Simulation summary

When the C_O-H_i complex in m-HfO2 (oxygen site having 4 hafnium neighbours, mean distance 2.20 Å, excess of spin-up over spin-down worth 1 μB at charge 0 and 0 μB at charge -1, charge 0 relaxed to a metastable form) is calculated with HISS (remark: one charge is never the lowest (negative U); the host also self-traps holes; such barriers missed their lab check, and real ones can be far lower), the classical capture barrier from the configuration-coordinate curves (hole capture at charge -1) is 1.21 eV and the Marcus capture barrier (hole capture at charge -1) is 0.98 eV. When oxygen at the coherent interface between copper (111) and bilayer hexagonal BN (preferred site, area per solute 0.66 nm², surface cell ratio 1:1, relative rotation 0°, residual BN strain 0.7% / 0.7%) is calculated with r²SCAN+rVV10 (remark: an idealized interface, with no sites tried inside the BN), the shortest O-B distance from the solute is 1.55 Å, the shortest O-Cu distance from the solute is 1.93 Å, the Bader charge of the O solute is -1.28 e and the Voronoi volume of the O solute is 9.6 Å³. We ran harmonic transition-state theory on RPBE//rev-vdW-DF2 on the reaction SiH2OC(CF3)(CHC(CF3)(O))* → hfac* + SiH2* on Cu(111) (hfac: hexafluoroacetylacetonate) and found that its log10 of the forward rate constant in s⁻¹ (200 °C) is 5.5, its log10 of the forward rate constant in s⁻¹ (300 °C) is 6.8, its log10 of the forward rate constant in s⁻¹ (400 °C) is 7.7 and its log10 of the backward rate constant in s⁻¹ (300 °C, per site at unit coverages) is 12.3. When the reaction OMe* → O* + CH3* (ligand's decomposition on a metal; following MeOH → OMe* + H) on bare Mo(110) (1.12 nm² cell) is calculated with RPBE//r²SCAN+rVV10 (remark: not checked against measurements), the reaction energy is -1.31 eV. When an isolated K⁰–Se⁰ atom pair (lowest-lying state found, measured from the free-atom dissociation limit) is calculated with scalar-relativistic ωB97M-V (remark: not checked against measurements), the interaction energy (0.2 Å apart) is 11803.6 eV, the interaction energy (0.25 Å apart) is 7206.5 eV, the interaction energy (0.3 Å apart) is 4681.4 eV, the interaction energy (0.35 Å apart) is 3218.8 eV, the interaction energy (0.4 Å apart) is 2318.0 eV and the interaction energy (0.45 Å apart) is 1689.0 eV. We ran r²SCAN+rVV10 on rescaled r²SCAN geometries on vacancy-trapped nitrogen in hexagonal Zr (space group P6_3/mmc, #194) (relative to the vacancy-free host, N adjacent to 5 Zr, NH3 as N source and H2 as by-product) (remark: not checked against measurements; a site further from the vacancy may bind it more) and found that its solution energy (without zero-point energy) is -0.35 eV and its solution energy (with zero-point energy from r2SCAN) is -0.79 eV. When a C atom (in a molecule with no bond to the surface; bonded to 3 H and N; one of 3 alike) of intact adsorbed NMe3 on (101)-oriented α-cristobalite SiO2 with a single-silanol surface concentration of 4.9 × 10¹⁴ cm⁻² (adsorption density 0.61 nm⁻²) is calculated with r²SCAN+rVV10, the shortest bond length C-H is 1.09 Å, the longest bond length C-H is 1.10 Å, the bond length C-N is 1.46 Å and the height above the adsorbate-free surface's top heavy atom is 1.8 Å. When the point defect N_O in triclinic HfZrO4 (space group P-1, #2) (chemically ordered alloy, 2i lattice site, neighbour shell of 1 Hf, 2 Zr and 1 O with mean radius 2.20 Å) is calculated with HSE06, the distance from the N atom to its nearest neighbour, O (charge +1) is 1.48 Å, the displacement of the N atom from the lattice site (charge +1) is 0.57 Å, the distance from the N atom to its nearest neighbour, Hf (charge 0) is 2.11 Å, the displacement of the N atom from the lattice site (charge 0) is 0.04 Å, the distance from the N atom to its nearest neighbour, Zr (charge -1) is 2.00 Å and the displacement of the N atom from the lattice site (charge -1) is 0.03 Å. We ran r2SCAN on an In atom (bonded to 6 O; 2.73 Å from the defect) at interstitial H (charge -1; as a hydroxyl; nearest metals Zn at 2.5 Å, Zn at 2.5 Å, Zn at 2.6 Å, Zn at 2.6 Å and In at 2.7 Å) in amorphous In-Zn mixed oxide with a molar In-to-Zn ratio of 1:2 (remark: such values missed their lab check, which had only other elements; a learned potential made the glass; it may ionize in a larger cell; metals trap two of the electrons, and in HSE06 such forms are almost never as stable as charge +1; the sign means little, as η is near 1) and found that its quadrupole coupling C_Q of ¹¹⁵In is -164 MHz and its field-gradient asymmetry η is 0.96. When a surface Ru atom (bonded to 6 Al and 4 Ru, and to C and S of the adsorbate; 0.2 Å above the adsorbate-free surface's top heavy atom) beside reacted thiophene (rearranged) on bare RuAl(110) (coverage 1.00 per nm²) is calculated with r²SCAN ΔSCF on r²SCAN+rVV10 geometries (remark: its lab check passed, but had no case like this; its calibration, in a metal, may not carry over; other products may be lower), the core-level Ru 3d5/2 binding energy (from the Fermi level, calibrated to one measured line) is 279.32 eV. When Zn+Mo co-substituted rocksalt GaN (cation-site fractions: 6.25% Zn, 2.08% Mo) (stress-free, Ga44Zn3MoN48 SQS supercell, one configuration) is calculated with PBEsol (remark: the same calculation in r2SCAN+rVV10 missed its lab check), the energy relative to the wurtzite phase is 790.0 meV per formula unit. We ran HSE06 on the point defect Si_i in α-SnO and found that its distance from the Si atom to its nearest neighbour, O (charge +1) is 1.73 Å and its distance from the Si atom to its nearest neighbour, O (charge 0) is 1.68 Å. We ran r2SCAN on an O atom (bonded to 1 Ga and 3 Zn at 1.84 to 2.12 Å) in amorphous In-Ga-Zn oxide (In:Ga:Zn = 2:1:2) (defect-free, quenched sample 3) (remark: such values missed their lab check; a learned potential made the glass) and found that its quadrupole coupling C_Q of ¹⁷O is -2.71 MHz and its field-gradient asymmetry η is 0.77. When the gas-phase formation of RhH(PF3)2 and AlH2Cl from RhCl(PF3)2 and AlH3 via ligand exchange is calculated with CCSD(T)//ωB97X-D3(BJ) (remark: not checked against measurements), the reaction enthalpy at 298 K is -63.7 kJ/mol. We ran CCSD(T)//ωB97X-D3(BJ) on the gas-phase dissociation c-C3F6O → C3F5O (SMILES FC(F)(F)[C]1OC1(F)F) + F (parent molecule: hexafluoropropylene oxide) (remark: not checked against measurements) and found that its bond dissociation energy at 0 K is 5.05 eV. When a Ga atom (neighbours O at 1.84, 1.85, 1.89 and 1.91 Å; nearest metal Ga at 3.01 Å; 4.41 Å from the defect) at an O vacancy holding one H (charge 0; as H on metal; the missing O was bonded to 3 Ga; nearest metals Ga at 1.8 Å, Ga at 1.8 Å, Ga at 2.5 Å, Ga at 3.1 Å and Ga at 3.4 Å) in amorphous Ga2O3 is calculated with r2SCAN (remark: not checked against measurements; a learned potential made the glass; this method's Ga and In couplings were 30 to 70% too small in two measured radicals; the isotropic part lacks core polarization; this form is never the stable one in HSE06), the isotropic ⁶⁹Ga hyperfine coupling is 96.0 MHz, the principal ⁶⁹Ga hyperfine value (smallest in size) is 92.0 MHz, the principal ⁶⁹Ga hyperfine value (middle in size) is 92.0 MHz and the principal ⁶⁹Ga hyperfine value (largest in size) is 104 MHz.